{"formula": "an adlayer of hfac on Al/Cu-terminated θ-CuAl2(101)", "case": "1.88 nm² cell, hfac: hexafluoroacetylacetonate", "xc": "rev-vdW-DF2", "remark": "at best metastable in rev-vdW-DF2", "work function (3.2 per nm²) [eV]": 5.63, "mean Bader charge per adsorbate (3.2 per nm²) [e]": -1.73}
{"formula": "initially bare Mo(211), after adsorbing 6.2 Br per nm²", "case": "0.97 nm² cell", "xc": "RPBE//r2SCAN+rVV10", "remark": "r2SCAN+rVV10 missed its lab check on level shifts; r2SCAN+rVV10's magnetism here may be an artefact", "work function [eV]": 4.51, "change in work function from the unmodified surface [eV]": 0.58}
{"formula": "Pt2Si", "sg": "I4/mmm", "case": "free-standing [100] NW (diameter 1.09 nm), Pt16Si8 per period, 24 atoms in total", "xc": "PBEsol on rescaled r2SCAN geometries", "remark": "this method missed its lab check on elements' work functions", "work function [eV]": 5.16}
{"formula": "Mo3Al", "sg": "Pm-3n", "case": "free-standing 1.18 nm thick (100) film, 9 atomic layers, both faces Al/Mo-terminated", "xc": "r²SCAN", "remark": "this method missed its lab check on elements' work functions", "work function [eV]": 4.67}
{"formula": "clean Ag(111) surface after uptake of 27.8 H atoms/nm²", "case": "surface area of 0.86 nm² per cell", "xc": "rev-vdW-DF2//r2SCAN+rVV10", "remark": "a rebuilt layer, which a real surface needn't reach; r2SCAN+rVV10 missed its lab check on level shifts", "work function [eV]": 5.05, "change in work function from the unmodified surface [eV]": 0.31}
{"formula": "(110) face of W carrying half a monolayer of O adatoms in threefold hollows with 2×1 periodicity, following adsorptive uptake of 7.1 F per nm²", "case": "surface area of 1.13 nm² per cell", "xc": "rev-vdW-DF2//r2SCAN+rVV10", "remark": "a rebuilt layer, which a real surface needn't reach; r2SCAN+rVV10 missed its lab check on level shifts", "work function [eV]": 6.20, "change in work function from the unmodified surface [eV]": 0.93}
{"formula": "surface-bound CH3C on the (100) facet of iridium", "case": "in-plane cell area 1.19 nm²", "xc": "rev-vdW-DF2", "work function (6.7 per nm²) [eV]": 4.06, "mean Bader charge per adsorbate (6.7 per nm²) [e]": -0.38, "work function (7.6 per nm²) [eV]": 3.77, "mean Bader charge per adsorbate (7.6 per nm²) [e]": -0.34, "work function (8.4 per nm²) [eV]": 3.58, "mean Bader charge per adsorbate (8.4 per nm²) [e]": -0.33}
{"formula": "IrSi", "sg": "Pnma", "case": "self-supporting film (orientation (101), thickness 1.66 nm), 24-atomic-layer slab, Ir-terminated on both sides, unrelaxed spacing of 0.21 Å to the subsurface Si layer", "xc": "PBEsol on rescaled r2SCAN geometries", "remark": "this method missed its lab check on elements' work functions", "work function [eV]": 4.74}
{"formula": "Ru2Si", "sg": "Pnma", "case": "free-standing 0.58 nm diameter [001] nanowire, 15 atoms per repeat, as Ru10Si5", "xc": "r²SCAN", "remark": "this method missed its lab check on elements' work functions; partly reconstructed from the ideal cut; magnetic here, unlike the bulk, perhaps spuriously; counted from a Fermi level inside its gap", "work function [eV]": 4.56}
{"formula": "AlSc", "sg": "Pm-3m", "case": "free-standing [100] NW (diameter 1.52 nm), Al16Sc16 per period, 32 atoms in total", "xc": "r²SCAN", "remark": "this method missed its lab check on elements' work functions; magnetic here, unlike the bulk, perhaps spuriously", "work function [eV]": 3.58}
{"formula": "Re", "sg": "P63/mmc", "case": "free-standing [0001] NW (diameter 0.65 nm), 10 atoms per unit cell", "xc": "PBEsol on rescaled r2SCAN geometries", "remark": "this method missed its lab check on elements' work functions", "work function [eV]": 4.37}
{"formula": "Al2Pt", "sg": "Fm-3m", "case": "self-supporting film (orientation (110), thickness 1.46 nm), 7-atomic-layer-thick film", "xc": "RPBE on rescaled r2SCAN geometries", "remark": "this method missed its lab check on elements' work functions", "work function [eV]": 4.40}
{"formula": "ZrN", "sg": "Fm-3m", "case": "self-supporting film (orientation (100), thickness 2.98 nm), 13-atomic-layer-thick film", "xc": "r²SCAN", "remark": "this method missed its lab check on elements' work functions", "work function [eV]": 2.13}
{"formula": "one Nb atom on free-standing graphene with a divacancy whose 4 rim atoms are replaced by N and O in turn", "case": "where it lands, in a periodic sheet of 70 atoms", "xc": "r2SCAN+rVV10", "work function (on the atom's side) [eV]": 3.73}
{"formula": "TiSi2", "sg": "Cmcm", "case": "self-supporting film (orientation (010), thickness 2.25 nm), 16-atomic-layer slab, Si-terminated on both sides, unrelaxed spacing of 1.99 Å to the subsurface Ti layer", "xc": "r²SCAN", "remark": "this method missed its lab check on elements' work functions", "work function [eV]": 5.23}
{"formula": "ScAl2", "sg": "Fd-3m", "case": "self-supporting film (orientation (110), thickness 0.62 nm), 5 atomic layers, symmetric Al termination", "xc": "RPBE on rescaled r2SCAN geometries", "remark": "this method missed its lab check on elements' work functions", "work function [eV]": 4.42}